DFT results

When a (11-20) film of YB2 (about 10 Å thick, with Al for the outermost Y) is calculated with DFT-LDA, the vacuum work function is 5.20 eV.

When the hexagonal ordered Sn<sub>0.5</sub>Ge<sub>0.5</sub>(11-20) surface (P6<sub>3</sub>/mmc, no. 194) (9.7 Å film) is calculated with DFT (PBE), the vacuum work function is 4.45 eV.

We ran DFT (PBE) on the orthorhombic nickel monosilicide(001) surface (Pnma, no. 62) (11.2 Å film) and found that its vacuum work function is 4.45 eV. Experiment gives NiSi (Pnma) a work function of 4.84 eV (approximate value).

When the (100) surface of TaNi3 (Pmmn) (8.5 Å film) is calculated with DFT (PBEsol), the vacuum work function is 4.70 eV.

When the monoclinic ordered CoGe<sub>0.5</sub>Si<sub>0.5</sub>(001) surface (P2<sub>1</sub>, no. 4) (13.5 Å film) is calculated with DFT (PBE), the vacuum work function is 4.48 eV.

When the (110) surface of LaNi2SiGe (I4mm) (6.2 Å film) is calculated with DFT-LDA, the vacuum work function is 3.99 eV.

When the (111) surface of fluorite-type PtAl2 (Fm-3m) (3.4 Å film) is calculated with DFT (PBEsol), the vacuum work function is 4.38 eV.

When the (10-10) surface of Ti2HfCN2 (P-3m1) (10.7 Å film) is calculated with DFT (PBEsol), the vacuum work function is 4.03 eV.

We ran DFT (PBE) on the monoclinic GeNiPtSi(010) surface (P2<sub>1</sub>/m, no. 11) (3.5 Å film) and found that its vacuum work function is 4.30 eV.

We ran revPBE on the tetragonal CoSi<sub>2</sub>TiZr(100) surface (I-4m2, no. 119) (7.5 Å film) and found that its vacuum work function is 3.62 eV.

When the rhombohedral Al<sub>2</sub>AuCoIn<sub>2</sub>(11-20) surface (R-3m, no. 166) (8.4 Å film) is calculated with DFT (r2SCAN), the vacuum work function is 4.34 eV.

We ran DFT (PBE) on the CrB-type GeY(010) surface (10.8 Å film) and found that its vacuum work function is 2.57 eV.

We ran AM05 on the (100) surface of NiZrP2 (P4/nmm) (7.2 Å film) and found that its vacuum work function is 4.28 eV.

When the B2 LaMg(110) surface (Pm-3m, no. 221) (16.8 Å film) is calculated with PBE+D3(BJ), the vacuum work function is 3.19 eV.

When the hexagonal AlNiZr(10-10) surface (P-62m, no. 189) (6.0 Å film) is calculated with DFT (r2SCAN), the vacuum work function is 3.63 eV.

When the β-tin-type indium antimonide(100) surface (8.7 Å film) is calculated with PW91, the vacuum work function is 4.34 eV. Experimentally, InSb (F-43m) has a work function of 4.62 eV.

We ran DFT (PBE) on the (100) surface of Pt2GeSi (Pmn21) (3.6 Å film) and found that its vacuum work function is 4.90 eV.

We ran DFT (PBE) on the tetragonal CoNi<sub>2</sub>Si<sub>6</sub>(100) surface (I4/mmm, no. 139) (5.7 Å film) and found that its vacuum work function is 4.79 eV.

We ran rev-vdW-DF2 on a 2D sheet of rhombohedral PbSe<sub>3</sub>Sn (R3m, no. 160) (2 layers) (remark: doubtful) and found that its vacuum work function is 5.89 eV.

We ran DFT (r2SCAN) on the fcc copper(001) surface (7.1 Å film) and found that its vacuum work function is 4.58 eV. Experiment gives the (001) surface of Cu (Fm-3m) a work function of 4.6 eV (single crystal, (001) face).

We ran revPBE on a thin film exposing the (001) face of cadmium oxide (about 12 Å thick, with Fe for the outermost Cd) and found that its vacuum work function is 3.46 eV.

We ran DFT (PBE) on the orthorhombic ordered NiGe<sub>0.5</sub>Si<sub>0.5</sub>(010) surface (Pmc2<sub>1</sub>, no. 26) (16.9 Å film) and found that its vacuum work function is 4.10 eV.

When a thin film exposing the (110) face of AlCu (about 14 Å thick, with In for the outermost Al) is calculated with DFT (PBEsol), the vacuum work function is 4.08 eV.

We ran PBE+D3 on the (100) surface of Ca2Au2Pb (P4/mbm) (11.7 Å film) and found that its vacuum work function is 2.95 eV.